DFT results

Within MS-PBEl, Y5AgIn4 in P4/mmm is found to have a mean density of states in a window of roughly ±0.2 eV centred on EF of 0.662 states/eV per atom.

an Al6NbTi5(0 0 1) slab in #71 (5.9 Å thick) was studied in HSEsol, where its mean density of states in a window of roughly ±0.2 eV centred on EF equals 0.777 states/eV per atom.